First-principles data

Within r²SCAN, tetragonal YNbO4 (I41/a) is found to have a unit-cell parameter a of 5.198 Å, a cell length c of 10.98 Å, a crystal density of 5.502 g/cm^3 and an avg. NN distance rNN of 1.951 Å. In experiments on YNbO4 (I41/a), a = 5.16, c = 10.91 Å (scheelite) and the density is 5.7 g/cm³ (fergusonite, tetragonal, natural mineral).
Al3Ba2GaSe8 (Pm) was studied in r²SCAN, where its direction-averaged hole mass mh (harmonic mean) equals 0.858 m0, its maximum zone-centre phonon frequency ω_max of the modelled cell equals 429.4 1/cm and its BaGa2Se4–BaAl2Se4 mixing energy (Cccm endmembers as reference) equals 0.853 meV atom⁻¹.
AlCdLiTe3 (Cm) was studied in HSE, where its electron effective mass equals 0.21 m0.
AgF4Y (P4/mmm) (fixed LaAgF4 cell) was studied in GGA-PBEsol, where its photon energy at which the absorption coefficient reaches 10 μm⁻¹ equals 5.309 eV, its optical reflectivity at a wavelength of 589 nm equals 6.361 %, its optical constant n at 589 nm equals 1.675, its extinction coefficient at 589 nm equals 0.000, its optical constant n at 193 nm equals 1.925 and its extinction coefficient at 193 nm equals 0.326.